monoclinic WPSe5 [C2/c] by DFT-r2SCAN => theoretical band gap 0.00 eV
trigonal Hg6S4SeTe [P3m1], -1% uniaxial strain parallel to [11-20] by PBE0 (remark: doubtful) => theoretical band gap 0.74 eV